Calculated properties

We ran r2SCAN on Ti2Co21B6 (space group Fm-3m) and found that its mean Bader basin volume (Ti) is 9.1 Å³, its mean Bader basin volume (Co) is 10.5 Å³ and its mean Bader basin volume (B) is 7.4 Å³.
We ran r2SCAN on Ca2Ag9Zn3 (space group No. 21) and found that its interband ε2 (0.5 eV) is 85, its interband ε2 (0.75 eV) is 63, its interband ε2 (1 eV) is 49, its interband ε2 (1.25 eV) is 35, its interband ε2 (1.5 eV) is 22 and its interband ε2 (2 eV) is 8.6.
When FeCu2Zn8 (space group No. 12) is calculated with r2SCAN, the plasma frequency is 4.70 eV, the rms Fermi velocity is 6.73 ×10⁵ m/s, the resistivity times mean free path is 15.8 ×10⁻¹⁶ Ω m², the lowest plasma frequency is 3.62 eV, the highest plasma frequency is 5.28 eV and the resistivity times mean free path along best axis is 13.3 ×10⁻¹⁶ Ω m².
We ran r²SCAN+rVV10 on PbSn3Se4 (space group No. 65) and found that its reflectance (450 nm) is 63 %, its reflectance (550 nm) is 62 %, its reflectance (633 nm) is 59 % and its reflectance (650 nm) is 58 %.
When Cs5Au4F (space group No. 79) is calculated with r2SCAN, the volume is 43 Å³ per atom.
When monoclinic Ca2Nb2O7 is calculated with r2SCAN, the electron effective mass is 2.00 electron masses.
When Fr3GaO3 (space group No. 12) is calculated with r²SCAN+rVV10, the electron effective mass is 0.26 electron masses.
When Sr2TmTaO6 (space group P21/c) is calculated with r²SCAN shifted to the HSE06 gap (remark: 4f levels left out), the onset of direct absorption at 1 per μm is 5.68 eV, the computed onset above band gap is 0.16 eV, the onset of direct absorption at 10 per μm is 5.89 eV, the direct absorption at 589 nm is 0.00 per μm and the efficiency of an ideal solar cell 0.5 μm thick by direct absorption is 0.0 %.
When MnRhCuSn (space group No. 216) is calculated with r2SCAN, the nearest neighbours (Mn–Cu) is 2.70 Å, the nearest neighbours (Mn–Rh) is 2.70 Å and the nearest neighbours (Rh–Sn) is 2.70 Å.
We ran r2SCAN on Mg2InAl (space group No. 139) and found that its reflectance (450 nm) is 87 %, its reflectance (550 nm) is 83 %, its reflectance (633 nm) is 82 % and its reflectance (650 nm) is 81 %.
We ran r2SCAN on SrPdPtGe2 (space group No. 129) and found that its interband ε2 (3 eV) is 5.4 and its interband ε2 (5 eV) is 5.8.
We ran r2SCAN on Sr3Sc2In9 (space group Immm) and found that its interband ε2 (3 eV) is 15 and its interband ε2 (5 eV) is 5.0.
We ran r2SCAN on Hf2Ni9Sn (space group No. 123) and found that its reflectance (450 nm) is 54 %, its reflectance (550 nm) is 62 %, its reflectance (633 nm) is 65 % and its reflectance (650 nm) is 66 %.
When C54-TiSi2 is calculated with r2SCAN, the interband ε2 (3 eV) is 16 and the interband ε2 (5 eV) is 21.
We ran HSE06 on Pd2IrO6 (space group No. 58) and found that its sizes of the largest moments within atomic spheres (Ir) is 0.47 μB.
When Ag7Au2 (space group No. 162) is calculated with r2SCAN, the mean interband ε2 from 800 to 2500 nm is 14.
We ran r2SCAN on LaYBiO2 (space group I4mm) and found that its width of hyperbolic range is 1.74 eV and its mean interband ε2 from 800 to 2500 nm is 0.54.
We ran r²SCAN+rVV10 on Sr2Sn2Bi (space group P4/mbm) (remark: metallic, and in good metals electrons carry most of the heat) and found that its bulk over shear modulus is 2.16, its longitudinal sound speed is 3.26 km/s, its transverse sound speed is 1.74 km/s, its mean sound speed is 1.95 km/s, its Debye temperature is 181 K and its minimum lattice thermal conductivity is 0.36 W/(m K).
We ran r²SCAN+rVV10 on Y2In3PuTe6 (space group C2/m) and found that its largest spin moment within a sphere is 5.04 μB.
We ran r2SCAN on SrCa2LaPt (space group No. 123) and found that its states at Fermi level with spin-orbit coupling is 0.57 per eV per atom.
When C20H14ClNO2 (space group No. 2) is calculated with r²SCAN+rVV10, the mean Bader charge (C) is 0.12 e, the mean Bader charge (H) is 0.11 e, the mean Bader charge (O) is -1.20 e, the mean Bader charge (N) is -1.34 e and the mean Bader charge (Cl) is -0.24 e.
We ran r2SCAN on YScMg2Pd4 (space group R-3m) and found that its mean Bader charge (Y) is 1.70 e, its mean Bader charge (Sc) is 1.63 e, its mean Bader charge (Mg) is 1.55 e and its mean Bader charge (Pd) is -1.61 e.
We ran r2SCAN on BaSrSn4 (space group No. 10) and found that its absorption of a small sphere in water (400 to 700 nm) is 9.6 μm²/μm³ and its absorption of a small sphere in water (700 to 1350 nm) is 2.6 μm²/μm³.
When Na4OIBr (space group I4mm) is calculated with r²SCAN with spin–orbit coupling, the valence spin splitting is 0.00 meV and the conduction spin splitting is 0.00 meV.